DFT results

Task: estimate the DFT-r2SCAN result for Pt3Ni2Al [Cmmm] (remark: doubtful; without LO-TO splitting).
Answer: ω_max(Γ) 333 1/cm

Q: What does PET-OMat-S (machine-learned potential) give for CaNi2O5 [Pmmn] (remark: without LO-TO splitting)?
A: The ω_max(Γ) is 800 1/cm.

Q: What does DFT-PBEsol give for Ag2CrGaF8 [Cmmm] (remark: without LO-TO splitting)?
A: The ω_max(Γ) is 549 1/cm.

Q: What does PET-OMat-S (machine-learned potential) give for Mn3Ni2 [P4/mmm] (remark: without LO-TO splitting)?
A: The ω_max(Γ) is 275 1/cm.

Q: What does DFT-PBEsol give for Mg6AuZn [I4/mmm] (remark: without LO-TO splitting)?
A: The ω_max(Γ) is 246 1/cm.

Q: What does SevenNet-l3i5 (machine-learned potential) give for Ti4Pt5Zn [P4/mmm] (remark: without LO-TO splitting)?
A: The ω_max(Γ) is 247 1/cm.

Task: estimate the DFT-PBEsol result for Sn2OFBr [Cmme] (remark: without LO-TO splitting).
Answer: ω_max(Γ) 417 1/cm

Q: What does PET-OMat-S (machine-learned potential) give for Zr3RuFe2 [P4/mmm] (remark: without LO-TO splitting)?
A: The ω_max(Γ) is 253 1/cm.

Task: estimate the DFT-PBEsol result for Au6InSn3 [Cmc21] (remark: without LO-TO splitting).
Answer: ω_max(Γ) 155 1/cm

Task: estimate the DFT-PBEsol result for Zr2RuPd [P4/mmm] (remark: without LO-TO splitting).
Answer: ω_max(Γ) 229 1/cm

Task: estimate the DFT-PBEsol result for WRu2 [I41/amd] (remark: without LO-TO splitting).
Answer: ω_max(Γ) 233 1/cm

Q: What does DFT-PBEsol give for Mg2HgZn2Te5 [Imm2] (remark: without LO-TO splitting)?
A: The ω_max(Γ) is 269 1/cm.